crystal, case, theory, remark, result
amorphous InGaZnO_x (In/Ga/Zn molar ratio 5/1/3), "O atom (of a hydroxyl; neighbours Zn at 2.09 Å (which has 5 O), In at 2.13 Å (5 O), In at 2.49 Å (5 O); H at 1.002 Å; 1.0 Å from the defect) at interstitial H (charge -1; as a hydroxyl; nearest metals Zn at 2.3 Å, Zn at 2.4 Å, In at 2.5 Å, Zn at 2.7 Å and Ga at 2.8 Å)", LAK ΔSCF on r2SCAN geometries, "a learned potential made the glass; the structure isn't a minimum in HSE06; it may ionize in a larger cell; metals trap two of the electrons, and in HSE06 such forms are almost never as stable as charge +1; includes a lasting rearrangement of the glass; without the cell's charged background, about 0.2 eV higher per unit of positive charge", core-level O 1s binding-energy shift (relative to its element's mean in the defect-free film) 1.38 eV
pristine bixbyite-type In2O3(111), "O atom (in HO2; bonded to O, and to 2 In of the surface) of reacted H2O2 (split into HO2 (on In) and H (on O)), coverage 0.56 × 10¹⁴ cm⁻²", PBEsol ΔSCF on r2SCAN+rVV10 geometries, "not checked against measurements; other products may be lower; less sure, as electrons probably drifted into a level that the hole pulls down", core-level O 1s binding-energy shift (relative to O bonded to H and O in gaseous H2O2) -3.66 eV